Computed values

compound  space group  case  functional  static permittivity
ordered W0.5Mo0.5Se2  P-6m2, hexagonal  uniaxial [0001] strain of -2.25%, laterally clamped  PBE+D3(BJ)  14.7
ordered Mg0.5Zn0.5O  R3m, rhombohedral  under biaxial strain of +2.4% in the (0001) plane  r2SCAN+D3(BJ)-ATM  7.4